Calculated properties

PBE+D3(BJ) run on BiTeI, Si substituting for Bi in a sheet, under +0.75% of biaxial strain in its plane, 14.3% Si finished: total spin magnetic moment of the cell = 1 μB, highest spin moment of any atom = 0.344 μB
DFT-PBEsol run on ordered Sc0.5Al0.5N in P4/mmm, neutral scandium vacancy, calculated in a cell of 64 atoms (remark: doubtful: the moment doesn't fit the electron count, so bands are partly filled on this k-mesh) finished: total spin magnetic moment of the cell = 0.618 μB, highest spin moment of any atom = 0.200 μB
DFT (r2SCAN) run on WO3 in Pm-3m, neutral O interstitial, 32-atom cell finished: total spin magnetic moment of the cell = 2 μB, highest spin moment of any atom = 1.627 μB
PW91 run on CsInO2 in P63/mmc, neutral In vacancy, 32-atom cell finished: total spin magnetic moment of the cell = 3 μB, highest spin moment of any atom = 0.493 μB
DFT (r2SCAN) run on GeSi3O8 in C2, Sb substituting for Si (site 1 of 2), 1 in 12 finished: total spin magnetic moment of the cell = 1 μB, highest spin moment of any atom = 0.203 μB
DFT-PBE run on Cu2O in Pn-3m, neutral O interstitial, 24-atom cell (remark: doubtful: the moment doesn't fit the electron count, so bands are partly filled on this k-mesh) finished: total spin magnetic moment of the cell = 1.741 μB, highest spin moment of any atom = 0.269 μB
DFT-PBEsol run on ordered GaP0.75As0.25 in R3m, germanium on the phosphorus site (site 1 of 3), substituted fraction x = 1/12 (remark: doubtful) finished: total spin magnetic moment of the cell = 0.428 μB, highest spin moment of any atom = 0.063 μB
DFT-PBE run on nickelous oxide in R-3m, neutral lithium at an interstitial site, calculated in a cell of 28 atoms (remark: doubtful: the moment doesn't fit the electron count, so bands are partly filled on this k-mesh) finished: total spin magnetic moment of the cell = 0.794 μB, highest spin moment of any atom = 1.341 μB
DFT-PBE run on zinc-blende AlAs in F-43m, Cd substituting for Al, 1 in 27 (remark: doubtful) finished: total spin magnetic moment of the cell = 0.213 μB, highest spin moment of any atom = 0.014 μB
PBE+D3 run on gallium monoarsenide, neutral arsenic vacancy, calculated in a cell of 32 atoms (remark: doubtful) finished: total spin magnetic moment of the cell = 0.000 μB, highest spin moment of any atom = 0.000 μB
DFT (LDA) run on Cu7NaO4 in C2/m, chlorine on the oxygen site (4-fold site), substituted fraction x = 1/8 (remark: doubtful) finished: total spin magnetic moment of the cell = 0.000 μB, highest spin moment of any atom = 0.000 μB
DFT-PBE run on ScInN2 in R-3m, neutral In vacancy, 28-atom cell (remark: doubtful) finished: total spin magnetic moment of the cell = 0.274 μB, highest spin moment of any atom = 0.034 μB
LAK run on SnZrBa2O6 in Fm-3m, neutral tin vacancy, calculated in a cell of 40 atoms (remark: doubtful: the moment doesn't fit the electron count, so bands are partly filled on this k-mesh) finished: total spin magnetic moment of the cell = 3.334 μB, highest spin moment of any atom = 0.468 μB
LAK run on Sn2SeO3 in R-3m, As substituting for Se, 1 in 4 finished: total spin magnetic moment of the cell = 1 μB, highest spin moment of any atom = 0.336 μB
DFT (r2SCAN) run on Mg2GeSiN4 in Pc, gallium on the silicon site, substituted fraction x = 1/4 finished: total spin magnetic moment of the cell = 0.999 μB, highest spin moment of any atom = 0.159 μB
PBE+U run on ordered Hf0.75Ti0.25O2 in I-42m, neutral hafnium vacancy (8-fold site), calculated in a cell of 24 atoms finished: total spin magnetic moment of the cell = 4 μB, highest spin moment of any atom = 0.375 μB
DFT-PBEsol run on PbGeC2 in P3m1, neutral lead vacancy (site 1 of 2), calculated in a cell of 32 atoms (remark: doubtful) finished: total spin magnetic moment of the cell = 0.441 μB, highest spin moment of any atom = 0.098 μB
DFT (LDA) run on SnTiS4 in P3m1, neutral titanium vacancy, calculated in a cell of 24 atoms (remark: doubtful: the moment doesn't fit the electron count, so bands are partly filled on this k-mesh) finished: total spin magnetic moment of the cell = 0.874 μB, highest spin moment of any atom = 0.166 μB
DFT-PBEsol run on Ba3Hf2TiO9 in P-3m1, neutral Ba vacancy (site 1 of 2), 30-atom cell (remark: doubtful: the moment doesn't fit the electron count, so bands are partly filled on this k-mesh) finished: total spin magnetic moment of the cell = 1.392 μB, highest spin moment of any atom = 0.209 μB
r2SCAN+D3(BJ)-ATM run on GaAlN2 in Cm, neutral Ga vacancy (site 1 of 3), 36-atom cell finished: total spin magnetic moment of the cell = 3 μB, highest spin moment of any atom = 0.506 μB
DFT (LDA) run on ordered Ga0.2Al0.8P in I-4, neutral phosphorus vacancy (next to 4 Al), calculated in a cell of 30 atoms (remark: doubtful) finished: total spin magnetic moment of the cell = 0.004 μB, highest spin moment of any atom = 0.000 μB
DFT-PBEsol run on AlInSc2O6 in R3, neutral scandium vacancy (site 1 of 2), calculated in a cell of 40 atoms finished: total spin magnetic moment of the cell = 3 μB, highest spin moment of any atom = 0.430 μB
PBEsol+D3(BJ) run on ordered Si2.5Ge0.5N4 in Pm, neutral silicon vacancy (site 3 of 5), calculated in a cell of 28 atoms (remark: doubtful: the moment doesn't fit the electron count, so bands are partly filled on this k-mesh) finished: total spin magnetic moment of the cell = 3.734 μB, highest spin moment of any atom = 0.363 μB
rSCAN run on Ba2ZnN2 in Immm, C substituting for N, under -1% of biaxial strain in the (100) plane, 10% C finished: total spin magnetic moment of the cell = 1 μB, highest spin moment of any atom = 0.367 μB